DFT results

We ran ωB97M-V//ωB97X-D3(BJ) on SiCl(CH3)3 + CH3CH2OH → SiCl(CH3)2(OCH2CH3) + CH4 (gas-phase protonolysis) and found that its Eckart-barrier tunneling enhancement factor at the highest saddle point at 100 °C is 2.4, its Eckart-barrier tunneling enhancement factor at the highest saddle point at 200 °C is 1.7, its Eckart-barrier tunneling enhancement factor at the highest saddle point at 300 °C is 1.4 and its Eckart-barrier tunneling enhancement factor at the highest saddle point at 400 °C is 1.3.
We ran ωB97M-V//ωB97X-D3(BJ) on the gas-phase ligand-exchange reaction Sn(CH3)4 + BH3 → SnH(CH3)3 + BH2CH3 and found that its Eckart-barrier tunneling enhancement factor at the highest saddle point at 100 °C is 1.1, its Eckart-barrier tunneling enhancement factor at the highest saddle point at 200 °C is 1, its Eckart-barrier tunneling enhancement factor at the highest saddle point at 300 °C is 1 and its Eckart-barrier tunneling enhancement factor at the highest saddle point at 400 °C is 1.
We ran ωB97M-V//ωB97X-D3(BJ) on the gas-phase ligand-exchange reaction SnHCl + SiH4 → SnH2 + SiH3Cl and found that its Eckart-barrier tunneling enhancement factor at the highest saddle point at 100 °C is 1.1, its Eckart-barrier tunneling enhancement factor at the highest saddle point at 200 °C is 1.1, its Eckart-barrier tunneling enhancement factor at the highest saddle point at 300 °C is 1 and its Eckart-barrier tunneling enhancement factor at the highest saddle point at 400 °C is 1.
When the vapor-phase conversion of IrCl3 into IrH(OH)Cl3 via H2O oxidative addition is calculated with ωB97M-V//ωB97X-D3(BJ), the Eckart-barrier tunneling enhancement factor at the highest saddle point at 100 °C is 3, the Eckart-barrier tunneling enhancement factor at the highest saddle point at 200 °C is 1.9, the Eckart-barrier tunneling enhancement factor at the highest saddle point at 300 °C is 1.6 and the Eckart-barrier tunneling enhancement factor at the highest saddle point at 400 °C is 1.4.